Q: What does PW91 give for a WC-type MoN(11-20) slab (8.6 Å film)?
A: The density of states within about 0.2 eV of the Fermi level is 0.623 states/eV per atom.